First-principles data

Compound	Symmetry	Method	Remark	Energy of mixing from In4GaN5 and In4GaAs5 in the I4/m structure [meV/atom]
In4GaAs3N2	C2/m	LDA	doubtful: it includes the strain energy of another functional's geometry	199.6